DFT results

r2SCAN predicts that the (112) surface of LiMgAg3 in P21/m has a vacuum work function of 3.86 eV.
r2SCAN predicts that the (10-2) facet of PtAgO2 in P2/m (remark: may be polar) has an E_surf of 1.01 J/m².
r2SCAN predicts that the (101) surface of SrBi2Ta2O9 in I4/mmm has an E_surf of 1.02 J/m².
r²SCAN+rVV10 predicts that CaC2-III has a magnetic moment per atom of 0.00 μ_B/atom.
Boltzmann equation in r²SCAN predicts that Zn4CdSe4S in I-4 (temperature: 300) has an orientation-averaged phonon thermal conductivity at room temperature from r²SCAN Boltzmann transport calculations of 7.67 W/m-K, a r2SCAN BTE phonon thermal conductivity κph in the direction of poorest heat conduction at room temperature of 7.53 W/m-K, a r2SCAN Boltzmann-transport lattice thermal conductivity anisotropy (highest/lowest direction) at room temperature of 1.03, an average relative linewidth ⟨Γ/ω⟩ at room temperature from the r2SCAN phonon Boltzmann equation of 1.42 % and a fraction of the phonon thermal conductivity carried by interband tunneling at room temperature (r2SCAN BTE) of 1.71 %.
r2SCAN predicts that Tl3Hg3Ba2 in Amm2 (spin polarization neglected) has an E_f of -0.42 eV per atom.
r2SCAN predicts that GaSr2GeP in P21/m has a magnetic moment per atom of 0.00 μ_B/atom.
r²SCAN+rVV10 gives the (151) surface of SnO in Cmcm (remark: perhaps lowered by a distortion) an E_surf of 0.24 J/m².